## ordered In0.25Ga0.75 [Pm-3m]
r2SCAN+rVV10 results
mean atomic volume: 19.8 Å³/atom